According to r2SCAN, Sr₂CaSn₆N₆ (#148) has a density of 5.82 g/cm³, an energy above competing phases of 115 meV/atom and a cohesive energy of 3.91 eV/atom.

According to r2SCAN, BeAu₂SiSe₄ (#82) has a density of 7.04 g/cm³, an energy above competing phases of 153 meV/atom and a cohesive energy of 3.49 eV/atom.